{"compound": "tetragonal Hf3Zn2 (101) surface", "space_group": "P4/mmm", "system": "9.5 Å slab", "method": "optPBE-vdW", "E_vac − E_F [eV]": 4.20}
{"compound": "orthorhombic AuAg4Al (010) surface", "space_group": "Cmmm", "system": "12.5 Å slab", "method": "WC", "E_vac − E_F [eV]": 4.27}
{"compound": "Au6AgSn8", "space_group": "R-3", "system": "(11-20) surface, 8.1 Å film", "method": "r2SCAN", "E_vac − E_F [eV]": 4.35}
{"compound": "CaPdBi", "system": "(100)-cut slab, film thickness ~11 Å, plane indexed on the ordered lattice, In replacing the outermost Bi atoms", "method": "HSE12", "E_vac − E_F [eV]": 3.79}
{"compound": "orthorhombic Ca2Zn3 (100) surface", "space_group": "Immm", "system": "6.6 Å slab", "method": "HSE06", "E_vac − E_F [eV]": 3.00}
{"compound": "tetragonal Pt2Ni5 (101) surface", "space_group": "I4/mmm", "system": "7.9 Å slab", "method": "LDA", "E_vac − E_F [eV]": 4.98}
{"compound": "TaRh2", "space_group": "Cmcm", "system": "(001) surface, 9.7 Å film", "method": "HSE06", "E_vac − E_F [eV]": 4.62}
{"compound": "trigonal TaMoSi2C4 (11-20) surface", "space_group": "P3m1", "system": "6.3 Å slab", "method": "r2SCAN+SOC", "E_vac − E_F [eV]": 4.47}
{"compound": "hexagonal Nb2GaN (10-10) surface", "space_group": "P6_3/mmc", "system": "10.8 Å slab", "method": "optPBE-vdW", "E_vac − E_F [eV]": 4.21}
{"compound": "Sc2RuNi", "space_group": "P4/mmm", "system": "(110) surface, 13.5 Å film", "method": "r2SCAN", "E_vac − E_F [eV]": 3.95}
{"compound": "Y2Pt2Sn", "space_group": "P4/mbm", "system": "(100) surface, 3.8 Å film", "method": "N12", "E_vac − E_F [eV]": 3.10}
{"compound": "orthorhombic In2BiTe (001) surface", "space_group": "Cmcm", "system": "9.2 Å slab", "method": "WC", "E_vac − E_F [eV]": 4.17}
{"compound": "monoclinic Ca3Cu2Al7 (100) surface", "space_group": "C2/m", "system": "4.5 Å slab", "method": "r2SCAN", "E_vac − E_F [eV]": 3.69}
{"compound": "Sc2Au3Ag", "system": "(110) film, about 12 Å thick", "method": "PBEsol", "E_vac − E_F [eV]": 4.28}
{"compound": "Ni5Cu", "space_group": "P4/mmm", "system": "(110) surface, 3.5 Å film", "method": "HSE12s", "remark": "doubtful", "E_vac − E_F [eV]": 4.33}
{"compound": "orthorhombic Sc3FeC4 (010) surface", "space_group": "Immm", "system": "6.5 Å slab", "method": "PBEsol", "E_vac − E_F [eV]": 3.99}
{"compound": "tetragonal FePt2 (001) surface", "space_group": "I4_1/amd", "system": "17.2 Å slab", "method": "r2SCAN", "E_vac − E_F [eV]": 5.19}
{"compound": "Mg2LaSnGe", "system": "(100)-cut slab, ≈9 Å thick, Mg → In substitution at the outermost Mg sites", "method": "HISS", "E_vac − E_F [eV]": 3.81}
{"compound": "rhombohedral Mg3VRh4 (10-10) surface", "space_group": "R-3m", "system": "3.7 Å slab", "method": "PBEsol", "E_vac − E_F [eV]": 3.95}
{"compound": "rhombohedral Rh3Al4 (0001) surface", "space_group": "R-3m", "system": "20.2 Å slab", "method": "HSE06", "E_vac − E_F [eV]": 4.50}
{"compound": "orthorhombic Fe5CoPt4 (110) surface", "space_group": "Pmmm", "system": "6.5 Å slab", "method": "vdW-DF2", "E_vac − E_F [eV]": 5.37}
{"compound": "BaRu2As2", "system": "(101)-cut slab, film thickness ~8 Å, plane indexed on the ordered lattice, Sb replacing the outermost As atoms", "method": "r2SCAN", "E_vac − E_F [eV]": 4.43}
{"compound": "tetragonal Zr3Mn2Au (110) surface", "space_group": "P4/mmm", "system": "6.7 Å slab", "method": "PBEsol", "E_vac − E_F [eV]": 4.08}
{"compound": "tetragonal La4AgIn (110) surface", "space_group": "P4/mmm", "system": "11.1 Å slab", "method": "r2SCAN+D3(BJ)-ATM", "E_vac − E_F [eV]": 3.08}
{"compound": "rhombohedral In2Ga2PSb3 (11-20) surface", "space_group": "R-3m", "system": "7.9 Å slab", "method": "PBEsol", "E_vac − E_F [eV]": 4.56}
{"compound": "Ir2Rh7", "space_group": "P-31m", "system": "(11-20) surface, 4.6 Å film", "method": "r2SCAN", "E_vac − E_F [eV]": 5.08}
{"compound": "tetragonal FeCoZn (100) surface", "space_group": "I4mm", "system": "11.4 Å slab", "method": "PBEsol", "E_vac − E_F [eV]": 4.02}
{"compound": "rhombohedral Fe3CoNi3 (11-20) surface", "space_group": "R3m", "system": "4.9 Å slab", "method": "PBEsol", "E_vac − E_F [eV]": 4.39}
{"compound": "CaPdCuZn", "space_group": "R3m", "system": "(11-20) surface, 8.5 Å film", "method": "v2-sregTM", "E_vac − E_F [eV]": 3.92}
{"compound": "MgZrPdAg", "space_group": "F-43m", "system": "(110) surface, 9.3 Å film", "method": "TM", "E_vac − E_F [eV]": 3.90}
{"compound": "orthorhombic Ca6AgGa5 (010) surface", "space_group": "Cmmm", "system": "15.3 Å slab", "method": "BEEF-vdW", "remark": "doubtful: the cells may differ in a second way, such as a distortion that only some of them made, so their differences needn't come from the stated change", "E_vac − E_F [eV]": 3.35}
{"compound": "tetragonal V5Mo4Rh (101) surface", "space_group": "P4/mmm", "system": "11.9 Å slab", "method": "r2SCAN+rVV10", "E_vac − E_F [eV]": 3.75}